Calculated properties

| Compound | Symmetry | Case | Theory | Remark | Result |
|---|---|---|---|---|---|
| antiferrodistortive STO | - | vacant Ti site (Va_Ti), spin-polarized, total moment 0 μB at charge state 0 and 1 μB at charge state -1, not the lowest-energy structure but a metastable one at charge state 0 | DD-r2SCAN | a lower electronic state was found; one charge is never the lowest (negative U); one charge would lose its carrier to a band; depends on the cell's size; may include a distortion of the host itself; such barriers missed their lab check, and real ones can be far lower | non-radiative electron-capture barrier by Marcus theory, starting from charge state 0 2.08 eV; classical barrier to hole trapping by the defect in charge state -1, from configuration-coordinate curves 0.30 eV; nonradiative hole capture barrier in the Marcus approximation, charge state -1 before capture 0.27 eV |
| V-substituted InGaZnO4 (R3m, 11.1% of the Ga sublattice, 1.4×10²¹ cm⁻³) | - | Ga/Zn layer-ordered crystal, periodic neutral dopants on Cs sites, pristine r2SCAN cell, no SOC | HSE06 on r2SCAN geometries | not checked against measurements; another form is close in energy, and other methods may prefer it | VBM energy of the doped crystal relative to the pristine VBM, after alignment at the host cores 0.031 eV; Bloch spectral weight of the VB edge 94 %; V-projected weight of the valence-band edge 1.0 %; VB edge exchange splitting (minority spin minus majority spin) 0.037 eV; CBM shift upon doping, with host-core alignment 0.113 eV; Bloch spectral weight of the CB edge 98 % |
| the aqueous cleavage of the Ge-Ge bond of GeH(GeH3)2-GeH3 (a cluster model of germanium) by HF with H3O⁺ | - | 3 further explicit waters, etchant at 1 mol/L, its parts already together, dissociative path | ωB97M-V/SMD//B3LYP-D4 | this method missed its lab check; ωB97M-V's barriers for Ge and SiGe are far above those from measured etch rates | gas-phase ΔEel part of the activation Gibbs energy at 25 °C 85.8 kJ/mol; solvation part of ΔG_act (continuum model, T = 25 °C) 39.3 kJ/mol; zero-point correction to the Gibbs free energy barrier at 25 °C -2.6 kJ/mol; finite-temperature enthalpy correction to the Gibbs free energy barrier (without ZPVE) at 25 °C 4.3 kJ/mol; activation entropy term −TΔS‡ at 25 °C 46.6 kJ/mol |
| baddeleyite (zirconium dioxide) | - | substitutional Au on the Zr site (Au_Zr), total magnetization (μB): 0 for q = +1, 1 for q = 0 | HSE06 | one charge is never the lowest (negative U); the carrier changes its orbital on the way; one vibration describes it poorly; the host also self-traps holes; from an extrapolated curve; such barriers missed their lab check, and real ones can be far lower | nonradiative hole capture barrier in the Marcus approximation, charge state 0 before capture 0.14 eV |
| ScAl | Pm-3m, #221 | freestanding 2.87-nm-thick (100)-oriented thin film, atomic layers: 17, termination: Al on both faces | RPBE on rescaled r2SCAN geometries | - | density of states at the Fermi level 0.421 states/(eV atom) |
| amorphous indium gallium oxide with an atomic In:Ga ratio of 1:2 | - | O atom (of those within 4 Å) whose 1s level changes most at an O vacancy (charge +2) | LAK with a full core hole on r2SCAN geometries | such values missed their lab check; a learned potential made the glass; some sites include a lasting rearrangement of the glass | shift of the intensity-weighted mean energy of the oxygen K-edge absorption from the same atom's defect-free value, averaged across the 6 sites where the absorber is bound to 2 In and 2 Ga -0.24 eV; shift of the intensity-weighted mean energy of the oxygen K-edge absorption from the same atom's defect-free value, averaged across the 16 sites where the absorber is bound to 1 In and 2 Ga -0.15 eV |
| [Ta(C2O4)2(OH)2(H2O)]⁻ anion in water | - | pentagonal bipyramidal, singlet, ligand bound by 4 carboxyl O; ligand, in any protonation state: oxalate | ωB97M-V/SMD//B3LYP-D4 with no outer waters | - | min. WBI, Ta–O(ligand carboxyl) 0.46; highest Wiberg bond index for coordination of the ligand's carboxyl oxygen to tantalum 0.56; lowest Ta–hydroxide bond order (Wiberg) 0.90; largest Ta–O(hydroxo) Wiberg bond index 1.02; Ta–OH2 Wiberg bond index 0.34 |
| aqueous Si-Ge scission with F⁻ as the etching species (SiH2(GeH3)-GeH3 cluster for SiGe) | - | no extra explicit H2O, [etchant] = 1 M, associative mechanism | DLPNO-CCSD(T)/CBS//B3LYP-D4 plus ωB97M-V/SMD solvation | this method missed its lab check; rough, as its top isn't a saddle; with so few waters the barrier may be far off; ωB97M-V's barriers for Ge and SiGe are far above those from measured etch rates | Gibbs free energy barrier at 25 °C (largest rise from the reactants or any preceding minimum) 24.8 kJ/mol; log10(k_Eyring/s⁻¹) per bond at 25 °C with 1 mol/L etchant 8.5 |